compound  space group  case  theory  E_strained − E_unstrained [meV atom⁻¹]  mean in-plane normal stress in the tension-positive convention [GPa]
CsNO3  Pmmn, orthorhombic  +2% biaxial strain in the (100) plane  PET-MAD-S 1.6 (machine-learned potential)  2.071  0.895
Cu2GeS2Se  Imm2  -1% biaxial strain in the (001) plane  r2SCAN  1.152  -0.975